Simulation summary

Task: estimate the PBEsol result for CrB-type YSi in Cmcm, no. 63.
Answer: E_form -0.93 eV per atom
In experiments on it, the formation enthalpy is -135 kJ/mol, or -0.698 eV/atom (298 K).

Q: What does r²SCAN give for the nickel tin selenide Ni6SnSe2 in I4mm, no. 107?
A: The E_form is -0.20 eV per atom.

Q: What does optB86b-vdW give for CsNbB2O6 in Cm, no. 8?
A: The E_form is -2.65 eV per atom.

Q: What does r²SCAN give for RbAu in P63/mmc?
A: The E_form is -0.32 eV per atom.

Task: estimate the r²SCAN+rVV10 result for Na5LiBi2 in R-3m.
Answer: E_form -0.46 eV per atom

Q: What does r²SCAN+rVV10 give for PbCuSeF in P4/nmm?
A: The E_form is -1.18 eV per atom.

Q: What does r²SCAN give for the barium calcium zirconium oxide BaCaZr2O6 in R3, no. 146?
A: The E_form is -3.55 eV per atom.

Task: estimate the r²SCAN result for CsBH4 in F-43m.
Answer: E_form -0.46 eV per atom
Experimentally, CsBH4 (face-centred cubic, Fm-3m) has a formation enthalpy of -63 kcal/mol (298 K).

Q: What does HSE06+D3 give for InSeBr in Pmmn?
A: The E_form is -0.76 eV per atom.

Task: estimate the PBE result for TiNi2Ga2 in I4/mmm.
Answer: E_form -0.33 eV per atom

Task: estimate the r²SCAN+rVV10 result for the strontium calcium titanium oxide SrCaTi2O6 in Ama2, no. 40 (no spin).
Answer: E_form -3.50 eV per atom

Q: What does r²SCAN give for the lithium niobium silicide Li2Nb3Si4 in Amm2, no. 38?
A: The E_form is -0.36 eV per atom.

Q: What does optB86b-vdW give for Al2SbAs in R3m?
A: The E_form is -0.30 eV per atom.

Task: estimate the r²SCAN+rVV10 result for PbAs2Te4 in R-3m, no. 166.
Answer: E_form -0.10 eV per atom

Task: estimate the r²SCAN result for the vanadium osmium antimonide V14OsSb in Pm-3m, no. 221.
Answer: E_form -0.15 eV per atom

Q: What does r²SCAN+rVV10 give for the scandium telluride Sc2Te9 in C2/m, no. 12 (no spin)?
A: The E_form is -0.52 eV per atom.